DFT results

DFT (r2SCAN) gives Zn2N (P-3m1) a heat of formation of 0.01 eV atom⁻¹.
DFT (r2SCAN) gives MnTiH (P4/nmm, #129) a heat of formation of -0.28 eV atom⁻¹.
r²SCAN+U predicts that MgMnO2 (R-3m) has a heat of formation of -2.49 eV atom⁻¹.
r²SCAN+rVV10 predicts that VLaP$_2$ (Pbcm, #57) has a heat of formation of -1.27 eV atom⁻¹.
DFT (r2SCAN) predicts that Sc6Ir2B (P42/mmc) has a heat of formation of -0.67 eV atom⁻¹.
r²SCAN+U gives FeMoO4 (P2/c, #13) a heat of formation of -1.85 eV atom⁻¹. In the lab, FeMoO4 (phase not stated) shows a formation enthalpy of -257.1 kcal/mol.
DFT (r2SCAN) gives MnNi3Al2 (P4/mmm) a heat of formation of -0.53 eV atom⁻¹.
DFT (r2SCAN) predicts that VLa$_6$N (Cmcm, #63) has a heat of formation of -0.35 eV atom⁻¹.
HSE06+D3 predicts that SOCl$_2$ (P2$_1$/c, #14) has a heat of formation of -0.63 eV atom⁻¹.
r²SCAN+rVV10 gives CoMg$_2$Se$_3$ (Cm, #8) a heat of formation of -1.05 eV atom⁻¹.
DFT (r2SCAN) gives TcNiSi2 (P21) a heat of formation of -0.48 eV atom⁻¹.
r²SCAN+rVV10 gives HfSe (P$\bar{3}$m1, #164) (spin-unpolarized) a heat of formation of -0.82 eV atom⁻¹.
DFT (r2SCAN) predicts that Ga$_{20}$Sr$_7$O$_{34}$Cl$_6$ (R$\bar{3}$, #148) has a heat of formation of -2.31 eV atom⁻¹.
HSE06+D3 gives VSc$_2$Te$_5$ (C2/m, #12) a heat of formation of -1.06 eV atom⁻¹.
r²SCAN+rVV10 predicts that Rh$_3$MnSb$_4$ (Aem2, #39) has a heat of formation of -0.43 eV atom⁻¹.
DFT (r2SCAN) gives Al3C (R-3m) (no spin) a heat of formation of 0.14 eV atom⁻¹.
r²SCAN+rVV10 predicts that InSiPS$_2$ (C222$_1$, #20) has a heat of formation of -0.53 eV atom⁻¹.
r²SCAN+D4 predicts that rhombohedral Bi2Se3 (R-3m) has a heat of formation of -0.44 eV atom⁻¹. As measured, it has a formation enthalpy of -33.5 kcal/mol (298 K, high-temperature calorimetry).
DFT (r2SCAN) predicts that InBiO$_4$ (P2/c, #13) has a heat of formation of -1.30 eV atom⁻¹.
r²SCAN+rVV10 gives Ba$_4$Sb$_2$Se (I$\bar{4}$2d, #122) a heat of formation of -1.63 eV atom⁻¹.
DFT (r2SCAN) predicts that GaMo$_2$NbB$_4$ (Pmmm, #47) has a heat of formation of -0.50 eV atom⁻¹.
r²SCAN+rVV10 gives BiIn$_2$Na (Pmma, #51) a heat of formation of -0.16 eV atom⁻¹.
DFT (r2SCAN) predicts that Al$_2$Fe$_2$Mn$_6$Nb$_2$TaZr$_2$ (I$\bar{4}$, #82) has a heat of formation of -0.16 eV atom⁻¹.
r²SCAN+rVV10 gives Au$_5$AgSe$_3$ (C2/c, #15) a heat of formation of -0.04 eV atom⁻¹.